First-principles data

In6Sb2SeS3 (Amm2) was studied in AM05 (remark: doubtful: it includes the strain energy of another functional's geometry), where its energy of mixing ΔE_mix (reference states: In3SbSe2 and In3SbS2, both in space group I4/mmm) equals 1.134 meV/atom.